First-principles data

[HSE06 ΔSCF on r²SCAN+rVV10 geometries] α-cristobalite SiO2(101) with 4.9 single silanols per nm², surface O atom (bonded to H and Si, and to Al of the adsorbate; 0.2 Å above the adsorbate-free surface's top heavy atom) beside intact adsorbed Al(tBu)3, coverage 0.61 per nm² (remark: its lab check passed, but had no case like this): O 1s binding energy (referenced to the vacuum level of the adsorbate-free surface, calibrated to one measured line) = 539.25 eV, O 1s binding energy shift relative to the substrate peak = 1.30 eV
[HSE06] α-Al2O3 (R-3c), Nb on Al's site, charge +1, spin 1/2, about C1 symmetry, nucleus: O with 3 Al at 1.86 to 1.99 Å and 1 Nb at 2.01 Å, 2.01 Å from the atom with the most spin: isotropic part of the ¹⁷O hyperfine tensor = -0.68 MHz, anisotropic ¹⁷O hyperfine coupling constant b (A∥ = a + 2b) = -7.24 MHz, Voronoi spin population of the atom = 0.060 electrons, p contribution to the site's PAW-sphere spin magnetisation = 0.021 electrons
[HSE06] V_O defect in the interface region of Si2N2O on Si(001), 0.3 Å deep in amorphous Si2N2O measured from interface 1, site bonded to 2 Si atoms, Fermi level at the VBM of Si, O2 molecules as reservoir (remark: one site in one model; not converged with the cell's size; not checked against measurements): E_form(q = +2) = 4.71 eV
[ωB97M-V//ωB97X-D3(BJ)] gas-phase reaction Cr(C6H6)(CO)2⁻ → Cr(CO)2⁻ + C6H6 (remark: not checked against measurements; a ground state's spin is unsure; spin-contaminated): energy of dissociation at 0 K = 2.03 eV
[B3LYP-D4/C-PCM with 12 explicit outer waters] [Fe(C6H19N4)(OH)(H2O)2]³⁺(aq), octahedral, sextet, ligand bound by 3 amine N, protonated at amine N; ligand, in any protonation state: triethylenetetramine: Fe–N(ligand amine) distance (mean) = 2.200 Å, mean Fe–O(hydroxo) distance = 1.892 Å, mean Fe–O(water) bond distance = 2.082 Å, number of hydrogen bonds donated to outer-sphere water molecules = 10, number of hydrogen bonds accepted from outer-sphere water molecules = 2
[r²SCAN + transition-state theory with a kT/h prefactor] O vacancy in the near-interface region of SiO2 on polar-face GaN, 1.2 Å into the amorphous SiO2 from interface 1, the Ga face, (0001), of GaN against SiO2, total charge +2, reaction: H in the O vacancy + H on a nearby anion → the vacancy + H2 (remark: one path at one site in one model; an end point may not be fully relaxed; not checked against measurements): decadic logarithm of the forward rate constant in 1/s, corrected for zero-point energy, at 125 °C = 7.8, decadic logarithm of the forward rate constant in 1/s, corrected for zero-point energy, at 400 °C = 10.1, log10 of the backward rate constant in s⁻¹, including ZPE correction, at 125 °C = 3.3, log10 of the backward rate constant in s⁻¹, including ZPE correction, at 400 °C = 7.5
[HSE06] 4H-SiC (P63mc), B on Si's site next to vanadium (V, which isn't a vacancy) on Si's site, in its lowest form at each charge (remark: the pair may not be bound; not checked against measurements): change in charged-state formation energy at EF = VBM, q = -2, hydrostatic ΔV/V = -1.5% = -1 meV, change in charged-state formation energy at EF = VBM, q = -2, hydrostatic ΔV/V = +1.5% = -3 meV, formation enthalpy change of the defect in charge state -2 with -2% equibiaxial strain in the (001) plane, Fermi energy at the valence-band edge = -136 meV, formation enthalpy change of the defect in charge state -2 with +2% equibiaxial strain in the (001) plane, Fermi energy at the valence-band edge = -288 meV, strain-induced shift in formation energy for the lowest-energy defect orientation, uniaxial stress along [100], -1% strain, q = -2, EF = E_VBM = -128 meV, strain-induced shift in formation energy for the lowest-energy defect orientation, uniaxial stress along [100], +1% strain, q = -2, EF = E_VBM = -92 meV
[r²SCAN+rVV10//rev-vdW-DF2] (CH3)2NNH2* dissociation to CH3N(CH2)NH2* + H* on NH/Rh(111) with 7.9 NH species/nm², supercell area of 1.01 nm² (remark: the same calculation in rev-vdW-DF2 missed its lab check on clean surfaces' barriers; the barrier may be too high, as the path starts above the reactants' lowest state; the slab's lower magnetic state isn't used; it binds differently on the clean surface): transition-state energy relative to that on the clean surface, both referenced to the gas phase = 1.79 eV
[r²SCAN ΔSCF on HSE06+D3(BJ) geometries] amorphous HfO2 on monolayer WS2, Hf atom (bonded to 6 O at 2.00 to 2.43 Å and 1 Cl at 2.44 Å; bonded to the added Cl; 2.6 Å into the amorphous HfO2 from the interface) at an O dangling bond (backed by two Hf) with Cl in place of the O (charge 0; 1.0 Å into the amorphous HfO2 from the interface) in a stack (remark: atoms' shifts narrowly missed their lab check; one small model of the interface; the frozen core made Hf's shifts 21% too large in test molecules): Hf 4f chemical shift relative to the same atom in the absence of the defect = -0.11 eV
[PBE0-D3(BJ)/SMD//B3LYP-D4 with 12 explicit outer waters] formation of [TeO2(H3SiO4)(OH)3]²⁻(aq) and H⁺(aq) from [TeO(H3SiO4)(OH)4]⁻(aq), ligand, in any protonation state: silicate (remark: the same calculation in ωB97M-V/SMD missed its lab check; the method's mean absolute error on like measurements is 2.2 log units): −log₁₀ Ka (T = 25 °C) = 4.0
[r2SCAN] amorphous mixed oxide of indium, gallium and zinc in the atomic proportions 1:4:1, 13 O atoms (those within 4 Å of the defect) at interstitial H (charge -1; as H on metal; nearest metals Zn at 1.8 Å, In at 1.9 Å, Ga at 2.9 Å, Zn at 2.9 Å and In at 3.1 Å) (remark: not checked against measurements; a learned potential made the glass; usually not the lowest form at this charge; without the cell's charged background, about 0.2 eV higher per unit of positive charge): mean initial-state ΔEB(O 1s) relative to the same atoms with no defect = -0.14 eV
[PBE0-D4//rev-vdW-DF2] solid C18H45B3N6 (SMILES CC(C)N(B1NB(N(C(C)C)C(C)C)NB(N(C(C)C)C(C)C)N1)C(C)C), molecular crystal, Cc (No. 9), 2 formula units in the primitive cell (remark: the same calculation in rev-vdW-DF2 missed its lab check on differences between like compounds): energy of sublimation in the static-lattice approximation = 113.5 kJ/mol, enthalpy of sublimation at 298 K = 111.2 kJ/mol, D4 vdW part of the vibrationless sublimation energy = 135.4 kJ/mol
[rev-vdW-DF2] PtF3 adsorbed on Pt(111) (remark: this method missed its lab check): energy of adsorption (negative = exothermic) = -3.49 eV, formation energy with Pt(s), HF(g) and H2(g) as reference states = 2.25 eV
[rev-vdW-DF2//r²SCAN+rVV10] HfF4(100), reaction Hf* + 4 F* + NH3(g) → Hf vacancy + HfF3(NH2)(g) + HF(g) at a top Hf atom (originally bonded to 6 F), 1.52 nm² cell (remark: r2SCAN+rVV10 missed its lab check on which materials etch): overall reaction energy per removed atom = 3.84 eV
[transition-state theory on rev-vdW-DF2 on r²SCAN+rVV10 geometries] amorphous Y2O3, one N2 molecule (remark: not checked against measurements; a learned potential made the glass; uncertain by an order of magnitude or more; a real film may be far more permeable; in some cells the gas is partly an ion, which semilocal DFT favours, or a lower path may be missing, or one of the path's saddles is unconfirmed, so the barrier may be too low): median log10 gas permeability over 5 cells (mol·m⁻¹·s⁻¹·Pa⁻¹, dilute limit, 25 °C) = -72.5, median log10 gas permeability over 5 cells (mol·m⁻¹·s⁻¹·Pa⁻¹, dilute limit, 200 °C) = -51.6, median log10 gas permeability over 5 cells (mol·m⁻¹·s⁻¹·Pa⁻¹, dilute limit, 400 °C) = -40.9
[r2SCAN] amorphous Ga-Zn-O with Ga:Zn = 5:1, Ga atom (bonded to 5 O; 3.56 Å from the defect) at interstitial H (charge +1; as a hydroxyl; nearest metals Ga at 2.3 Å, Ga at 2.8 Å, Ga at 2.9 Å, Zn at 2.9 Å and Ga at 3.1 Å) (remark: not checked against measurements; a learned potential made the glass; without the cell's charged background, about 0.2 eV higher per unit of positive charge; with the core hole its sign may differ): initial-state chemical shift of the Ga 1s binding energy from its mean in the defect-free film = -0.12 eV, Ga 1s BE shift (initial state only, same atom, defective minus pristine) = -0.01 eV